With PBEsol, we obtain for AgCu₃ in Imma a computed energy gap of 0.00 eV. With PBEsol, we obtain for WHf₂S₆ in P3̄1m a formation energy from the elements of -1.07 eV/atom. Calculations on the (10-10) surface of Sc3Rh4Cu in R-3m (5.1 Å film) with HSE06 (remark: doubtful: it includes the strain energy of another functional's geometry) yield a γ_surf of 1.96 J m-2. With PBEsol, we obtain for ordered Mg₀.₂₅Zn₀.₇₅S₀.₅Se₀.₅ in R3m a computed largest gap near E_F of 1.411 eV and a computed gap between the highest occupied and lowest unoccupied levels of 1.411 eV. Calculations on Cd₆SSe₂Te₃ in P4̄m2 with TPSS yield a computed largest gap near E_F of 0.661 eV and a computed gap between the highest occupied and lowest unoccupied levels of 0.661 eV. Calculations on chalcopyrite CdSiSb₂ with mBEEF yield a formation energy from the elements of 0.03 eV/atom. With HSE06, we obtain for a (100) film of MnAl (about 8 Å thick (on the ordered crystal's own axes), with Ga for the outermost Al) (remark: doubtful) a vacuum work function of 4.63 eV. Calculations on the (010) surface of Ga4P3Sb in Cm (5.9 Å film) with PBEsol yield a computed energy gap of 0.16 eV.